TiNi4 (space group I4/m) / MACE-MPA-0 (machine-learned potential) / elastic modulus C44: 103.7 GPa / Poisson's ratio (Voigt–Reuss–Hill average): 0.320 / longitudinal wave speed cL in a polycrystal: 5.718 km s⁻¹ / polycrystalline shear wave velocity: 2.941 km s⁻¹ / Debye temperature ΘD from the average sound velocity: 432.2 K